DFT results

crystal & system & functional & remark & result \\
\hline
ZrO$_2$($\bar{1}$11) (monoclinic, clean surface) & ordered monolayer of the phosphonic acid C11H26NO3P (R-PO(OH)2 → RPO3H* + H*, R = 11-aminoundecyl, H* on a surface anion), Γ = 2.25 molecules nm⁻², 1/cell & BEEF-vdW on rev-vdW-DF2 geometries & not checked against measurements; protons moved, so the layer isn't quite the equation's product & reaction energy per molecule relative to the uncoated surface and gas-phase molecules (negative = favorable) -3.48 eV \\
bare Au(111) & ordered monolayer of the amine C10H6F17N (R-NH2 → RNH2*, R = 1H,1H,2H,2H-perfluorodecyl), 3.43 molecules per nm², 1 per cell & rev-vdW-DF2 & not checked against measurements; without the herringbone reconstruction & reaction energy per molecule relative to the uncoated surface and gas-phase molecules (negative = favorable) -1.29 eV; SAM formation energy per area vs the unfunctionalized surface and gas-phase precursor (favorable when negative) -4.4 eV/nm²; substrate work function before coating 5.47 eV \\
uncoated MgO(100) substrate & ordered monolayer of the amine C12H27N (R-NH2 → RNH2*, R = dodecyl), Γ = 4.55 molecules nm⁻², 2/cell & rev-vdW-DF2 & not checked against measurements & reaction energy per molecule relative to the uncoated surface and gas-phase molecules (negative = favorable) -1.57 eV; SAM formation energy per area vs the unfunctionalized surface and gas-phase precursor (favorable when negative) -7.1 eV/nm² \\
bare SnO$_2$(110) in the rutile structure & ordered monolayer of the carboxylic acid C5H10O2 (R-COOH → RCOO* + H*, R = butyl, H* on a surface anion), Γ = 4.66 molecules nm⁻², 2/cell & rev-vdW-DF2 & not checked against measurements; sensitive to the slab's thickness; not every molecule is bonded to the surface; protons moved, so the layer isn't quite the equation's product & reaction energy per molecule relative to the uncoated surface and gas-phase molecules (negative = favorable) -2.08 eV; SAM formation energy per area vs the unfunctionalized surface and gas-phase precursor (favorable when negative) -9.7 eV/nm² \\
bare (111)-oriented aluminum surface & ordered monolayer of the phosphonic acid C8H19O3P (R-PO(OH)2 → RPO3* + H2, R = octyl), Γ = 3.63 molecules nm⁻², 1/cell & optB88-vdW on rev-vdW-DF2 geometries & not checked against measurements; a thicker slab binds a little more weakly & reaction energy per molecule relative to the uncoated surface and gas-phase molecules (negative = favorable) -4.23 eV \\
bare (111)-oriented silver surface & ordered monolayer of the alcohol C4H10O (R-OH → RO* + ½ H2, R = butyl), Γ = 3.97 molecules nm⁻², 2/cell & rev-vdW-DF2 & not checked against measurements & reaction energy per molecule relative to the uncoated surface and gas-phase molecules (negative = favorable) -0.02 eV; SAM formation energy per area vs the unfunctionalized surface and gas-phase precursor (favorable when negative) -0.1 eV/nm²; substrate work function before coating 4.77 eV \\
bare α-Al$_2$O$_3$(1$\bar{1}$02) slab & ordered monolayer of the sulfonic acid C12H26O3S (R-SO3H → RSO3* + H*, R = dodecyl, H* on a surface anion), Γ = 2.74 molecules nm⁻², 2/cell & r²SCAN+rVV10 on rev-vdW-DF2 geometries & not checked against measurements & reaction energy per molecule relative to the uncoated surface and gas-phase molecules (negative = favorable) -4.48 eV \\
bare (111)-oriented platinum surface & ordered monolayer of the alkyne C8H6 (R-C≡CH → RCC* + ½ H2, R = phenyl), Γ = 3.75 molecules nm⁻², 1/cell & rev-vdW-DF2 & not checked against measurements & reaction energy per molecule relative to the uncoated surface and gas-phase molecules (negative = favorable) -1.73 eV; SAM formation energy per area vs the unfunctionalized surface and gas-phase precursor (favorable when negative) -6.5 eV/nm²; substrate work function before coating 5.99 eV \\
bare (100)-oriented copper surface & ordered monolayer of the amine C10H6F17N (R-NH2 → RNH2*, R = 1H,1H,2H,2H-perfluorodecyl), Γ = 2.25 molecules nm⁻², 1/cell & optB88-vdW on rev-vdW-DF2 geometries & not checked against measurements & reaction energy per molecule relative to the uncoated surface and gas-phase molecules (negative = favorable) -1.96 eV \\
uncoated RuO$_2$(110) substrate & ordered monolayer of the phosphonic acid C12H27O3P (R-PO(OH)2 → RPO3H* + H*, R = dodecyl, H* on a surface anion), Γ = 3.4 molecules nm⁻², 2/cell & BEEF-vdW on rev-vdW-DF2 geometries & not checked against measurements; r2SCAN+rVV10's magnetism here may be an artefact; a proton has passed between the heads, so the equation gives their average form; without spin, though the layer may be magnetic & reaction energy per molecule relative to the uncoated surface and gas-phase molecules (negative = favorable) -3.10 eV \\
bare (110)-oriented tungsten surface & ordered monolayer of the carboxylic acid C7H5F9O2 (R-COOH → RCOO* + ½ H2, R = 1H,1H,2H,2H-perfluorohexyl), Γ = 3.54 molecules nm⁻², 1/cell & r²SCAN+rVV10 on rev-vdW-DF2 geometries & not checked against measurements; a carboxylate has bent over, and binds through its carbon too & reaction energy per molecule relative to the uncoated surface and gas-phase molecules (negative = favorable) -2.90 eV \\
uncoated ZrN(100) substrate & ordered monolayer of the carboxylic acid C13H26O2 (R-COOH → RCOO* + ½ H2, R = dodecyl), Γ = 4.77 molecules nm⁻², 1/cell & BEEF-vdW on rev-vdW-DF2 geometries & not checked against measurements & reaction energy per molecule relative to the uncoated surface and gas-phase molecules (negative = favorable) -3.54 eV; substrate work function before coating 2.72 eV \\
bare tetragonal SrTiO3(001), TiO2-ended & ordered monolayer of the thiol C10H5F17S (R-SH → RS* + H*, R = 1H,1H,2H,2H-perfluorodecyl, H* on a surface anion), 2.2 molecules per nm², 2 per cell & BEEF-vdW on rev-vdW-DF2 geometries & not checked against measurements & reaction energy per molecule relative to the uncoated surface and gas-phase molecules (negative = favorable) -1.63 eV \\
bare (111)-oriented iridium surface & ordered monolayer of the thiol C12H23F3S (R-SH → RS* + ½ H2, R = 12,12,12-trifluorododecyl), Γ = 4.49 molecules nm⁻², 2/cell & rev-vdW-DF2 & not checked against measurements; a thicker slab probably binds a little more strongly & reaction energy per molecule relative to the uncoated surface and gas-phase molecules (negative = favorable) -2.71 eV; SAM formation energy per area vs the unfunctionalized surface and gas-phase precursor (favorable when negative) -12.2 eV/nm² \\
uncoated θ-TaN(0001) whose outermost layer is Ta & ordered monolayer of the phosphonic acid C10H6F17O3P (R-PO(OH)2 → RPO3H* + ½ H2, R = 1H,1H,2H,2H-perfluorodecyl), Γ = 3.36 molecules nm⁻², 1/cell & r²SCAN+rVV10 on rev-vdW-DF2 geometries & not checked against measurements; the uncoated surface has a lower, rebuilt form; a packing that reacted further is lower, so the layer may not last & reaction energy per molecule relative to the uncoated surface and gas-phase molecules (negative = favorable) -3.80 eV \\
bare (111)-oriented nickel surface & ordered monolayer of the alkyne C20H38 (R-C≡CH → RCC* + ½ H2, R = octadecyl), Γ = 4.81 molecules nm⁻², 1/cell & optB88-vdW on rev-vdW-DF2 geometries & not checked against measurements & reaction energy per molecule relative to the uncoated surface and gas-phase molecules (negative = favorable) -3.71 eV \\
uncoated AlN(10$\bar{1}$0) substrate & ordered monolayer of the phosphonic acid C18H39O3P (R-PO(OH)2 → RPO3H* + H*, R = octadecyl, H* on a surface anion), Γ = 3.24 molecules nm⁻², 1/cell & r²SCAN+rVV10 on rev-vdW-DF2 geometries & not checked against measurements; protons moved, so the layer isn't quite the equation's product & reaction energy per molecule relative to the uncoated surface and gas-phase molecules (negative = favorable) -8.26 eV \\
bare anatase TiO2(101) & ordered monolayer of the phosphonic acid C7H9O3P (R-PO(OH)2 → RPO3H* + H*, R = benzyl, H* on a surface anion), 2.58 molecules per nm², 1 per cell & BEEF-vdW on rev-vdW-DF2 geometries & not checked against measurements; protons moved, so the layer isn't quite the equation's product & reaction energy per molecule relative to the uncoated surface and gas-phase molecules (negative = favorable) -1.94 eV \\
bare TiN(100) & ordered monolayer of the carboxylic acid C7HF5O2 (R-COOH → RCOO* + ½ H2, R = pentafluorophenyl), 2.8 molecules per nm², 1 per cell & r²SCAN+rVV10 on rev-vdW-DF2 geometries & not checked against measurements & reaction energy per molecule relative to the uncoated surface and gas-phase molecules (negative = favorable) -2.96 eV; substrate work function before coating 2.80 eV \\
4H-SiC(0001) surface with 1 ML OH (one per outermost Si atom) & ordered monolayer of the aminosilane C6H17NSi (O-H* + R-SiMe2(NMe2) → O-SiMe2R* + HNMe2, R = ethyl), Γ = 2.04 molecules nm⁻², 1/cell & r²SCAN+rVV10 on rev-vdW-DF2 geometries & not checked against measurements; on the hexagonally stacked one of this polytype's two terraces & reaction energy per molecule relative to the uncoated surface and gas-phase molecules (negative = favorable) -0.57 eV \\
clean wurtzite ZnO(10$\bar{1}$0) slab & ordered monolayer of the thiol C2H6S (R-SH → RS* + H*, R = ethyl, H* on a surface anion), Γ = 3.98 molecules nm⁻², 2/cell & optB88-vdW on rev-vdW-DF2 geometries & not checked against measurements & reaction energy per molecule relative to the uncoated surface and gas-phase molecules (negative = favorable) -2.07 eV \\
bare (111)-oriented palladium surface & ordered monolayer of the thiol C10H5F17S (R-SH → RS* + ½ H2, R = 1H,1H,2H,2H-perfluorodecyl), Γ = 3.05 molecules nm⁻², 1/cell & optB88-vdW on rev-vdW-DF2 geometries & not checked against measurements; r2SCAN+rVV10's magnetism here may be an artefact & reaction energy per molecule relative to the uncoated surface and gas-phase molecules (negative = favorable) -2.62 eV \\
Si(111), with one OH on each top Si atom & ordered monolayer of the aminosilane C14H16F17NSi (O-H* + R-SiMe2(NMe2) → O-SiMe2R* + HNMe2, R = 1H,1H,2H,2H-perfluorodecyl), 2.61 molecules per nm², 1 per cell & BEEF-vdW on rev-vdW-DF2 geometries & not checked against measurements & reaction energy per molecule relative to the uncoated surface and gas-phase molecules (negative = favorable) -1.40 eV \\
bare Rh(111) & ordered monolayer of the carboxylic acid C5H10O2 (R-COOH → RCOO* + ½ H2, R = butyl), 4.02 molecules per nm², 1 per cell & optB88-vdW on rev-vdW-DF2 geometries & not checked against measurements & reaction energy per molecule relative to the uncoated surface and gas-phase molecules (negative = favorable) -1.35 eV \\
bare GeO$_2$(110) in the rutile structure & ordered monolayer of the amine C10H6F17N (R-NH2 → RNH2*, R = 1H,1H,2H,2H-perfluorodecyl), Γ = 2.8 molecules nm⁻², 1/cell & r²SCAN+rVV10 on rev-vdW-DF2 geometries & not checked against measurements; sensitive to the slab's thickness & reaction energy per molecule relative to the uncoated surface and gas-phase molecules (negative = favorable) -2.80 eV \\
bare (110)-oriented niobium surface & ordered monolayer of the phosphonic acid C4H11O3P (R-PO(OH)2 → RPO3H* + ½ H2, R = butyl), Γ = 3.72 molecules nm⁻², 2/cell & BEEF-vdW on rev-vdW-DF2 geometries & not checked against measurements & reaction energy per molecule relative to the uncoated surface and gas-phase molecules (negative = favorable) -2.90 eV; substrate work function before coating 4.68 eV \\
bare (110)-oriented tantalum surface & ordered monolayer of the carboxylic acid C7H5F9O2 (R-COOH → RCOO* + ½ H2, R = 1H,1H,2H,2H-perfluorohexyl), Γ = 3.26 molecules nm⁻², 1/cell & rev-vdW-DF2 & not checked against measurements; a carboxylate has bent over, and binds through its carbon too & reaction energy per molecule relative to the uncoated surface and gas-phase molecules (negative = favorable) -4.09 eV; SAM formation energy per area vs the unfunctionalized surface and gas-phase precursor (favorable when negative) -13.3 eV/nm² \\
hydroxylated monoclinic HfO2(001), with 7.6 bridging OH per nm² & ordered monolayer of the aminosilane C8H21NSi (O-H* + R-SiMe2(NMe2) → O-SiMe2R* + HNMe2, R = butyl), 2.53 molecules per nm², 2 per cell & r²SCAN+rVV10 on rev-vdW-DF2 geometries & not checked against measurements & reaction energy per molecule relative to the uncoated surface and gas-phase molecules (negative = favorable) -1.06 eV \\
bare WC(0001), ending in W & ordered monolayer of the amine C18H39N (R-NH2 → RNH2*, R = octadecyl), 4.55 molecules per nm², 1 per cell & optB88-vdW on rev-vdW-DF2 geometries & not checked against measurements & reaction energy per molecule relative to the uncoated surface and gas-phase molecules (negative = favorable) -3.18 eV \\
adsorbate-free hexagonal-phase La$_2$O$_3$(0001) & ordered monolayer of the phosphonic acid C6H7O3P (R-PO(OH)2 → RPO3H* + H*, R = phenyl, H* on a surface anion), Γ = 2.99 molecules nm⁻², 2/cell & optB88-vdW on rev-vdW-DF2 geometries & not checked against measurements; protons moved, so the layer isn't quite the equation's product; includes a rearrangement of the surface & reaction energy per molecule relative to the uncoated surface and gas-phase molecules (negative = favorable) -4.09 eV \\
uncoated NiAl(110) substrate & ordered monolayer of the sulfonic acid C4H10O3S (R-SO3H → RSO3* + ½ H2, R = butyl), Γ = 3.46 molecules nm⁻², 2/cell & rev-vdW-DF2 & not checked against measurements & reaction energy per molecule relative to the uncoated surface and gas-phase molecules (negative = favorable) -2.13 eV; SAM formation energy per area vs the unfunctionalized surface and gas-phase precursor (favorable when negative) -7.4 eV/nm²; substrate work function before coating 4.91 eV \\
bare RuAl(110) & ordered monolayer of the phosphonic acid C8H19O3P (R-PO(OH)2 → RPO3H* + ½ H2, R = octyl), 3.99 molecules per nm², 1 per cell & BEEF-vdW on rev-vdW-DF2 geometries & not checked against measurements; r2SCAN+rVV10's magnetism here may be an artefact & reaction energy per molecule relative to the uncoated surface and gas-phase molecules (negative = favorable) -1.88 eV; substrate work function before coating 4.90 eV \\